## TiCuAl2 in P4/mmm
DFT (PBEsol) results
volume: 14.3 Å3/atom

## LaCo2Pt2Si in Cmmm
MACE-MPA-0 (machine-learned potential) results
volume: 16.3 Å3/atom

## SrCa3Au6Ag2 in F222
DFT (PBEsol) results
volume: 22.7 Å3/atom

## PtCu6 in R-3
EAM (force field) results
volume: 11.7 Å3/atom

## Zr4NiPtGe2Si2 in Cm
DFT (r2SCAN) results
volume: 17.0 Å3/atom

## Mn3FeCoPd2Ni in C2/m
MACE-MPA-0 (machine-learned potential) results
volume: 13.7 Å3/atom

## Hf2ZrTiGe4O16 in Pmm2
SevenNet-0 (machine-learned potential) results
volume: 11.1 Å3/atom

## In2Ga3P4As in Cm
PET-OMat-S (machine-learned potential) results
volume: 23.5 Å3/atom

## Ti2TaBi in P4/mmm
PET-OMAD-S (machine-learned potential) results
volume: 18.6 Å3/atom

## MgPtIn in I4mm
r2SCAN+SOC results
volume: 17.8 Å3/atom

## NaNiO6I in P312
SevenNet-l3i5 (machine-learned potential) results
volume: 12.9 Å3/atom

## Zr2PdAl3 in P63/mmc
PET-OMat-S (machine-learned potential) results
volume: 17.5 Å3/atom

## VNiGa in I4mm
DFT (r2SCAN) results
volume: 12.4 Å3/atom

## Hf2WAl2Ga in C2/m
DFT (r2SCAN) results
volume: 17.2 Å3/atom

## V2Fe5Pt in C222
DFT (PBEsol) results
remark: doubtful
volume: 11.8 Å3/atom

## Sc4TeSe3Cl4 in Fmm2
r2SCAN+D3(BJ) results
volume: 25.6 Å3/atom